First-principles data

SeTeW, sheet by LDA -> ionization potential (IP) 5.08 eV
gallium(II) selenide, sheet, under an in-plane biaxial strain of +1.6% by PBEsol -> ionization potential (IP) 5.80 eV
SbI3, sheet by HSE06 -> ionization potential (IP) 6.75 eV
S6Sn2Zr, sheet, at the lattice parameters of TiSn2S6 by PBE -> ionization potential (IP) 6.50 eV
Pt3S3Te2Se, sheet by r2SCAN+rVV10 (remark: doubtful) -> ionization potential (IP) 5.25 eV
SSeZr, sheet by PBEsol (remark: doubtful) -> ionization potential (IP) 5.75 eV
Cd3ZnCl8, sheet by RPBE -> ionization potential (IP) 7.67 eV
In3Ga3Se4Te2, sheet by LDA (remark: doubtful) -> ionization potential (IP) 5.80 eV
ordered In0.5Ga0.5S, sheet, under an in-plane biaxial strain of -1% by r2SCAN (remark: doubtful) -> ionization potential (IP) 6.87 eV
cuprous chloride, sheet by PBEsol -> ionization potential (IP) 5.42 eV
zinc(II) selenide, sheet by HSE06 -> ionization potential (IP) 5.52 eV
BiS6Sb3, sheet by PBE0@PBE (remark: doubtful) -> ionization potential (IP) 6.71 eV